Computed values

pristine Cu(111) compared to a-HfO2 with a surface OH density of 6.7 per nm², initial uptake of HfCl4 after the inhibitor pyridine (100 Pa; a full layer wherever it stays), precursor at 10 Pa
functional: transition-state theory on rev-vdW-DF2//r2SCAN+rVV10 (no better than guessing on published processes)
remark: this method missed its lab check on sticking probabilities; first steps on ideal surfaces, not a film's selectivity; one patch of a glass that a learned potential made; the limits are for a further step that takes 1 s or no time; this approach missed its lab check on selectivity; uptake on Cu(111) is rough; uptake on HfO2 may be too high
lower limit of log10 of the uptake rate on Cu(111) over that on HfO2 (150 °C): -8.8
lower limit of log10 of the uptake rate on Cu(111) over that on HfO2 (250 °C): -10.2
lower limit of log10 of the uptake rate on Cu(111) over that on HfO2 (350 °C): -11.1
upper limit of log10 of the uptake rate on Cu(111) over that on HfO2 (150 °C): 0.0
upper limit of log10 of the uptake rate on Cu(111) over that on HfO2 (250 °C): 0.0
upper limit of log10 of the uptake rate on Cu(111) over that on HfO2 (350 °C): -0.1